First-principles data

r2SCAN predicts that polar orthorhombic (Pca21) Hf0.25Zr0.75O2 with Ge on 6.25% of the cation sites (stress-free, one quasi-random Zr23Hf7Ge2O64 cell) has a direction-averaged clamped-strain static permittivity of 27.0, a static dielectric constant along the long a axis at fixed strain of 20.5, a static dielectric tensor component ε$_{22}$ at constant strain of 30.3 and a static k value along the polar c axis at fixed strain of 30.2.

HSE06 gives a missing Mo atom next to an adsorbed H atom in unsupported monolayer 2H-MoTe$_2$ (remark: the same atoms are lower as another defect; such sites, shapes and spins missed their lab check) a total magnetic moment (spin only) in charge state +2 of 1 μ_B, a nearest-neighbor distance of the H atom (to Te) in the +2 charge state of 1.68 angstrom, a H height above the top atomic layer in charge state +2 of 1.33 angstrom, a Bader net charge on hydrogen in charge state +2 of -0.21 e, a nearest-neighbor distance of the H atom (to Te) in the +1 charge state of 1.69 angstrom and a H height above the top atomic layer in charge state +1 of 1.28 angstrom.

r2SCAN+rVV10 gives polar orthorhombic (Pca21) ZrO$_2$ with Ga on 6.25% of the cation sites and compensating vacancies on 1.56% of the O sites ((001) film at +3% biaxial strain, one quasi-random Zr30Ga2O63 cell) (remark: not checked against measurements; the polar phase is strongly distorted) a direction-averaged clamped-strain static permittivity of 31.2, an ε$_{zz}$^S (static, z along the film normal) of 35.8, a direction-averaged optical permittivity of 4.95, a static dielectric constant along the long a axis at fixed strain of 21.7, a static dielectric tensor component ε$_{22}$ at constant strain of 36.2 and a static k value along the polar c axis at fixed strain of 35.8.

r2SCAN on r2SCAN+rVV10 geometries predicts that Fe substituting for Ti with an associated O vacancy at the (100) 180° domain wall in the tetragonal phase of PbTiO$_3$ (with a and b clamped to SrTiO3, charge +1, defect at (0.5, 0.5, 0.5) and (0.5, 0, 0.5) of the non-polar parent's cell, one defect per 65 Å² of wall, wall moving held flat) (remark: not checked against measurements) has an E$_b$ of the pristine domain wall (same wall area) of 0.330 eV.

HSE06 predicts that Cl on O's site in amorphous In-Ga oxide (In:Ga = 1:1) (at an O site originally bonded to Ga at 1.88 Å, Ga at 1.90 Å, In at 2.18 Å, Fermi level at the conduction band minimum, against ½Cl2 and ½O2) (remark: a learned potential made the glass; not checked against measurements; one site in one model; may include the glass's own relaxation) has an E$_f$ (q = +1) of 2.42 eV and an E$_f$ (q = -1) of 4.01 eV.

r2SCAN predicts that Al2O3 (space group R-3c) (corundum-type structure, in shear on (11-20) along [1-100], other stresses relaxed) (remark: past the first instability in r2SCAN) has a min. Al-O distance at max. stress (neighbors defined at zero strain) of 1.78 angstrom and a maximum Al–O bond length at peak stress (bonds as defined in the unstrained crystal) of 2.29 angstrom.

r2SCAN+rVV10 on rescaled r2SCAN geometries predicts that He trapped at a vacancy in Cu (space group Fm-3m) (vacancies in equilibrium, under 1 bar of He, if no compound forms) (remark: not checked against measurements) has a common logarithm of the equilibrium He-to-host atom ratio in solid solution at 100 °C of -44.6, a common logarithm of the equilibrium He-to-host atom ratio in solid solution at 400 °C of -27.3 and a common logarithm of the equilibrium He-to-host atom ratio in solid solution at 800 °C of -19.3.

r2SCAN+rVV10 predicts that the reaction MoO2Cl2 → MoO2Cl* + Cl* (dissociative adsorption) on bare Co(0001) facet (0.84 nm² cell) (remark: this method missed its lab check on barriers; no saddle was found; the barrier from the intact adsorbed state is unknown) has a reaction barrier referenced to the starting point of the path of 0.00 eV.

PBEsol on r2SCAN geometries gives zinc incorporated on the silicon sublattice in pentatitanium trisilicide (space group P6$_3$/mcm) (rich limits set by the pure elements or spontaneous vacancies, ignoring other compounds) (remark: not checked against measurements) a Zn impurity formation energy in the Ti-rich limit, referenced to bulk Zn of -0.26 eV and a Zn impurity formation energy in the Si-rich limit, referenced to bulk Zn of 1.98 eV.

r2SCAN+rVV10 gives the reaction N-H* + LaCp3 → N-La(C5H5)2* + CpH (LaCp3 = tris(cyclopentadienyl)lanthanum) on a-Si$_3$N$_4$ with 4.3 NH$_2$/nm² and 4.3 NH/nm² (1.16 nm² cell) (remark: this method missed its lab check on barriers; crowded by its periodic images; its edge-sharing tetrahedra may be unusually reactive; one patch of a glass that a learned potential made; the slab has a lower form) a reaction barrier from the adsorbed state of 1.04 eV and a transition-state energy relative to the separated reactants of -0.51 eV.

rev-vdW-DF2//r2SCAN+rVV10 predicts that the reaction SiMe3(NMe2) → C5H14NSi* + H* (by C-H scission, with the H going to the surface's N; SiMe3(NMe2) = (dimethylamino)trimethylsilane) on TiN(100) (clean surface) (1.16 nm² cell) (remark: not checked against measurements) has a final-state energy with products adsorbed, relative to reactants at infinite separation of 0.04 eV.

ωB97M-V//ωB97X-D3(BJ) predicts that the gas-phase DEA pathway from Ga(OH)$_3$ to the fragment anion OH⁻ and its neutral counterpart Ga(OH)$_2$ (remark: not checked against measurements) has a thermodynamic energy threshold E$_{thr}$ at 0 K of 2.59 eV.

r2SCAN+rVV10 predicts that the reaction Hf(NMe2)4 → Hf(NMe2)3* + NMe2* (Hf(NMe2)4 = tetrakis(dimethylamido)hafnium) at a full inhibitor layer of trimethylamine (bound by NMe3 → C3H8N* + ½ H2; 3.2 per nm²), less one molecule per cell, on Ru (0001), bare (1.57 nm² cell) (remark: not checked against measurements; from a constrained structure, not a true saddle; the inhibitors move aside, over an unknown barrier) has a transition-state energy relative to the separated reactants of -0.55 eV, a reaction barrier from the adsorbed state of 0.54 eV and an increase in TS energy caused by the inhibitor, relative to the uninhibited surface, each at its best site of 2.65 eV.

r2SCAN ΔSCF on r2SCAN+rVV10 geometries gives a C atom (in C9H22N3, which has no bond to the surface; bonded to 3 H and N; one of 2 alike) of reacted N,N'-diisopropyl-N'',N''-dimethylguanidine (turned into C9H22N3 (with H from the slab, with no bond to the surface)) on (101) face of alpha-cristobalite SiO$_2$ carrying 4.9 hydroxyls per square nanometre as single silanols (coverage 0.61 per nm²) (remark: its lab check passed, but had no case like this; other products may be lower) a binding energy E$_b$ of the carbon 1s level with respect to the vacuum level of the surface without adsorbates (calibrated to one measured line) of 291.71 eV.

B2GP-PLYP-D3(BJ)//ωB97X-D3(BJ) predicts that the ionizing collision of an electron with a free TaOF molecule producing TaO + F⁺ + 2e (remark: not checked against measurements) has a thermodynamic energy threshold E$_{thr}$ at 0 K of 23.20 eV.

B3LYP-D4/C-PCM gives the first intermediate in the aqueous cleavage of the Si-Ge bond of SiH2(OH)-GeH3 (a cluster model of SiGe) by water (3 further explicit waters, in pure water, associative path; at this point: adduct) a Si–Ge(leaving group) distance of 2.583 angstrom.

B2GP-PLYP-D3(BJ)//ωB97X-D3(BJ) predicts that the gas-phase dissociative electron attachment e⁻ + TiCl4(NCMe) → TiCl4⁻ + MeCN (NCMe: acetonitrile) (remark: not checked against measurements) has a thermodynamic energy threshold E$_{thr}$ at 0 K of -2.23 eV.

transition-state theory on HSE06-D3(BJ)//r2SCAN+rVV10 with a ωB97M-V cluster correction predicts that the etch step (*Si)SiBr3 → *SiBr + SiBr2(g) (SiBr2 leaving; once the site has reacted with 2 HBr) on (2×1)-reconstructed Si(100) surface with each dimer atom capped by a single H (1.18 nm² cell) (remark: r2SCAN+rVV10 missed its lab check on barriers; the products lie above the transition state; the saddle may be that of another motion) has a log₁₀[k(25 °C)/s⁻¹] for the barrier-crossing step of -7.8, a log₁₀[k(250 °C)/s⁻¹] for the barrier-crossing step of 1.2 and a log₁₀[k(600 °C)/s⁻¹] for the barrier-crossing step of 6.0.

rev-vdW-DF2 gives the surface reaction CHOH_ads → COH_ads + H_ads on single-crystal Pt(111) a breaking C-H bond distance at the TS of 1.34 angstrom, an imaginary frequency of the transition state (magnitude, rigid slab) of 280 cm-1, a net Bader charge on the adsorbate in the activated complex of 0.00 e and a ZPE correction to the forward barrier of -0.13 eV.

PBEsol predicts that Hf$_{0.5}$Zr$_{0.5}$O$_2$:(Gd,F) in the polar Pca2₁ phase, 6.25% cation-site Gd and 3.12% anion-site F (stress-free, one quasi-random Hf15Zr15Gd2O62F2 cell, uniform polarization reversal with oxygen crossing the cation planes, through Pbcm) (remark: the same calculation in r2SCAN+rVV10 missed its lab check; real films switch at far lower fields) has an intrinsic coercive field from max. dE/dP along the path, forward switching of 15.7 MV/cm and an ideal coercive field from the steepest point of the switching energy profile, backward of 15.7 MV/cm.

RPBE//rev-vdW-DF2 predicts that CH$_2$C(O)CHC(CH$_2$)O* dissociation into CH$_2$CCHC(CH$_2$)O* + O* on ScSi(010) (Sc/Si termination, c < a < b setting) (remark: not checked against measurements; the program warned about an electronic state) has a reaction energy E$_{rxn}$, non-interacting separate adsorbates of 0.09 eV.

r2SCAN+rVV10 gives AlN with 8.33% cation-site Gd doping in the layered-hexagonal (h-BN-type) phase, layers held planar (clamped to the wurtzite phase's (0001) plane at +2% biaxial strain, one quasi-random Al44Gd4N48 cell) a Bader charge of Al (average) of 2.52 e, a Bader charge of Gd (average) of 1.84 e and a Bader charge of N (average) of -2.46 e.

LAK on r2SCAN geometries predicts that a Zn atom (bonded to 5 O at 1.95 to 2.29 Å) in amorphous In-Ga-Zn oxide (In:Ga:Zn = 5:1:6) (defect-free, quenched sample 3) (remark: such values missed their lab check; a learned potential made the glass) has a QCC C_Q for Zn-67 of 21.2 MHz.

B2GP-PLYP-D3(BJ)//ωB97X-D3(BJ) gives the gas-phase dissociative ionization e⁻ + EtNH2 → CH2NH2 + CH3⁺ + 2 e⁻ (parent molecule: ethylamine) (remark: this method's mean absolute error is over its lab check's limit) a thermodynamic energy threshold E$_{thr}$ at 0 K of 13.14 eV.